{"formula": "O-site vacancy in a low-density amorphous InGaZnO4 model (5.24 g/cm³)", "case": "number of atoms: 168, sample index: 3", "xc": "HSE", "remark": "a learned potential made the glass; not checked against measurements; the RPA puts such levels lower in energy; corrected for the glass's own relaxation", "transition level below conduction band (+2/0, between each charge's most stable site) [eV]": -0.09}
{"formula": "H interstitial in an amorphous Sn-Zn mixed oxide (Sn:Zn = 1:1 by moles of metal)", "case": "number of atoms: 155, sample index: 1", "xc": "HSE06 (relaxed in HSE06)", "remark": "a learned potential made the glass; not checked against measurements; the RPA puts such levels lower in energy", "transition level below conduction band (+1/-1, between each charge's most stable site, counting only the hydride at -1) [eV]": -1.06, "transition level below conduction band (+1/-1, between each charge's most stable site) [eV]": -0.44}
{"formula": "N_O in amorphous In-Ga-Zn-O (In:Ga:Zn = 1:4:1)", "case": "O site originally coordinated by three Ga atoms at 1.85, 1.91 and 2.01 Å", "xc": "HSE", "remark": "a learned potential made the glass; not checked against measurements, and a related check on crystals missed; a single hole may be bound too weakly; one site in one model; includes a lasting rearrangement of the glass", "transition level below conduction band (0/-1) [eV]": 1.20, "transition level above valence band (0/-1) [eV]": 1.49}
{"formula": "interstitial H atom in amorphous InGaSnZnO of composition In:Ga:Sn:Zn = 2:1:1:2", "case": "averaged over sites", "xc": "HSE06 (relaxed in HSE06)", "remark": "a learned potential made the glass; not checked against measurements; the RPA puts such levels lower in energy; some of its traps are shallow in r2SCAN, and may ionise in a larger cell", "transition level below conduction band (+1/-1) [eV]": -0.81, "transition level below conduction band (+1/-1, after any downhill hop at each charge) [eV]": -0.82}
{"formula": "Mn on B's site in free-standing monolayer h-BN", "xc": "rev-vdW-DF2", "remark": "the conduction band edge is a weakly bound state; such values missed their lab check", "transition level below conduction band (+1/0) [eV]": 3.77, "transition level below conduction band (0/-1) [eV]": 1.25}
{"formula": "O_i in a-In-Ga-Zn-O (In:Ga:Zn = 1:2:1)", "case": "at a site where it rests at charge 0 as a peroxide ion, with O bonded to In at 2.11 Å, In at 2.21 Å, and O bonded to Zn at 2.03 Å, Zn at 2.21 Å, In at 2.25 Å", "xc": "HISS", "remark": "a learned potential made the glass; not checked against measurements, and a related check on crystals missed; one site in one model", "transition level below conduction band (0/-2) [eV]": 1.12, "transition level above valence band (0/-2) [eV]": 2.62}
{"formula": "H interstitial in an amorphous In-Sn mixed oxide (In:Sn = 5:1 by moles of metal)", "case": "number of atoms: 155, sample index: 3", "xc": "HISS", "remark": "a learned potential made the glass; not checked against measurements", "transition level below conduction band (+1/-1, between each charge's most stable site, counting only the hydride at -1) [eV]": -1.05, "transition level below conduction band (+1/-1, between each charge's most stable site) [eV]": -0.38}
{"formula": "O vacancy in amorphous In–W–Zn–O with a cation ratio In:W:Zn of 3:1:2", "case": "site-averaged (4 sites), O site coordinated by 2 In + 2 Zn", "xc": "HSE", "remark": "a learned potential made the glass; not checked against measurements; the RPA puts such levels lower in energy; single trapped electrons weren't searched, and may be lower in hybrids; some of its traps are shallow in r2SCAN, and may ionise in a larger cell; at some sites another trap is over 1 eV lower", "transition level below conduction band (+2/0) [eV]": 0.33, "transition level below conduction band (+2/0, after any downhill hop at each charge) [eV]": 0.24}
{"formula": "single H trapped at an O vacancy in amorphous In–Ta–O with an In:Ta cation ratio of 5:1", "case": "averaged over sites", "xc": "HSE06 (relaxed in HSE06)", "remark": "a learned potential made the glass; not checked against measurements; the RPA puts such levels lower in energy; single trapped electrons weren't searched, and may be lower in hybrids; at some sites another trap is over 1 eV lower", "transition level below conduction band (+1/-1) [eV]": -0.63, "transition level below conduction band (+1/-1, after any downhill hop at each charge) [eV]": -0.77}